Relaxed structures from a DFT study of Li on Al's site next to S on N's site in AlN (P63mc)

They can include metastable forms, forms that only their symmetry keeps from distorting, and reference structures, such as a clean host or a free molecule. Many lattices were held, and may come from another functional. Learned potentials proposed many of the starting structures, and made any amorphous part.

A supercell with the defect (79 Al, 1 Li, 79 N and 1 S atoms, charge +1, net moment 2 μB), relaxed in HSE06:
160
Lattice="-12.4285 0 0 6.2142 -5.3817 9.9579 -1.5536 13.4542 0" pbc="T T T"
Al -12.428 1.818 0.021
Al -9.285 1.837 0.007
Al -3.141 1.844 0.011
Al -7.759 4.497 0.005
Al -9.316 7.172 0.007
Al -6.219 7.177 0.007
Al -1.554 9.66 0.022
Al -10.873 9.856 0.003
Al -4.662 9.858 0.003
Al -9.284 12.563 0.01
Al -6.251 12.566 0.01
Al -12.233 12.685 0.063
Al -3.302 12.687 0.064
N -10.86 -0.884 1.91
N -7.763 -0.895 1.905
N -4.663 -0.895 1.904
N -1.568 -0.882 1.911
N -9.316 1.791 1.897
N -6.214 1.787 1.892
N -3.112 1.8 1.905
N 0 1.796 1.91
N -10.878 4.479 1.891
N -7.765 4.484 1.909
N -4.657 4.481 1.891
N -1.555 4.482 1.898
N -9.317 7.173 1.921
N -6.217 7.175 1.921
N -3.105 7.173 1.892
N -0.002 7.173 1.893
N -10.879 9.871 1.899
N -7.768 9.875 1.894
N -4.656 9.871 1.899
N -1.554 9.86 1.887
Al -10.872 0.917 2.511
Al -7.763 0.901 2.498
Al -4.663 0.9 2.498
Al -1.557 0.919 2.512
Al -9.328 3.585 2.481
Al -6.204 3.578 2.477
Al -3.108 3.593 2.497
Al -0.002 3.593 2.496
Al -10.884 6.268 2.471
Al -7.766 6.267 2.499
Al -4.651 6.269 2.472
Al -1.554 6.274 2.484
Al -9.319 8.981 2.472
Al -6.215 8.982 2.472
Al -3.115 8.963 2.492
Al 0.008 8.963 2.492
Al -10.861 11.658 2.506
Al -7.767 11.664 2.499
Al -4.673 11.658 2.506
Al -1.554 11.664 2.473
N -9.322 -1.789 4.394
N -6.213 -1.791 4.396
N -3.105 -1.791 4.394
N -0.002 -1.796 4.37
N -7.767 0.898 4.393
N -4.655 0.891 4.391
N -1.553 0.9 4.398
N 1.547 0.895 4.395
N -9.346 3.569 4.361
N -6.189 3.567 4.359
N -3.104 3.587 4.394
N -0.003 3.588 4.393
N -7.768 6.263 4.446
N -4.647 6.269 4.371
N -1.553 6.275 4.385
N 1.54 6.27 4.371
N -9.322 8.987 4.372
N -6.213 8.987 4.373
N -3.107 8.968 4.387
N 0 8.969 4.387
Al -9.347 7.188 4.876
Al -6.188 7.188 4.876
Al -7.768 -0.892 4.983
Al -4.658 -0.895 4.985
Al -1.55 -0.894 4.978
Al 1.547 -0.897 4.978
Al -9.326 1.786 4.988
Al -6.207 1.784 4.986
Al -3.108 1.793 4.985
Al -0.001 1.796 4.986
Al -7.767 4.395 4.959
Al -4.661 4.474 4.976
Al -1.554 4.481 4.982
Al 1.554 4.476 4.976
Al -3.1 7.172 4.969
Al -0.007 7.173 4.969
Al -7.768 9.873 4.975
Al -4.654 9.873 4.975
Al -1.554 9.868 4.975
Al 1.548 9.874 4.974
N -7.767 4.296 6.784
Li -7.769 6.169 6.786
N -6 7.308 6.792
N 2.894 7.309 6.792
N -6.214 -3.583 6.884
N -3.09 -3.571 6.874
N -0.001 -3.588 6.874
N 3.093 -3.568 6.872
N -7.769 -0.902 6.879
N -4.651 -0.907 6.883
N -1.546 -0.893 6.876
N 1.539 -0.903 6.874
N -6.192 1.755 6.881
N -3.102 1.787 6.884
N -0.004 1.792 6.883
N 3.085 1.756 6.882
N -4.66 4.475 6.882
N -1.553 4.48 6.885
N 1.553 4.477 6.882
N -3.095 7.176 6.87
N -0.012 7.178 6.87
Al -6.233 3.563 7.441
Al 3.126 3.564 7.441
Al -6.213 -1.775 7.469
Al -3.092 -1.777 7.468
Al -0.003 -1.796 7.469
Al 3.096 -1.772 7.463
Al -7.768 0.898 7.459
Al -4.649 0.886 7.472
Al -1.55 0.898 7.472
Al 1.54 0.887 7.469
Al -3.106 3.574 7.471
Al 0 3.577 7.472
Al -4.602 6.241 7.49
Al 1.496 6.243 7.49
Al -1.553 6.27 7.463
Al -6.201 9.049 7.494
Al -3.102 8.97 7.464
Al -0.004 8.974 7.465
Al 3.094 9.051 7.495
S -7.768 6.333 9.052
N -1.55 -4.485 9.365
N 1.552 -4.48 9.367
N -4.631 -4.419 9.379
N 4.631 -4.417 9.381
N -6.214 -1.786 9.367
N -3.091 -1.774 9.367
N -0.005 -1.795 9.37
N 3.096 -1.77 9.362
N -4.643 0.885 9.374
N -1.55 0.903 9.376
N 1.533 0.889 9.372
N 4.661 0.894 9.366
N -6.188 3.546 9.362
N 3.081 3.547 9.361
N -3.106 3.584 9.376
N -0.001 3.588 9.376
N -4.613 6.28 9.378
N -1.553 6.276 9.36
N 1.506 6.283 9.378
Al -6.198 1.759 9.949
Al 3.09 1.759 9.948
Al -0.001 -3.584 9.956
Al -4.655 -0.901 9.954
Al 1.542 -0.895 9.955
Al 4.658 -0.894 9.956
Al -1.554 4.484 9.953
